First-principles data

formula & theory & remark & E$_{f}$ (vs. CH$_{4}$(g), H$_{2}$(g)) [eV] \\
\hline
CH$_{3}$C* on Al/Co-terminated CoAl(110) & r²SCAN+rVV10//rev-vdW-DF2 & the same calculation in rev-vdW-DF2 missed its lab check; the slab's lower magnetic state isn't used & 1.27 \\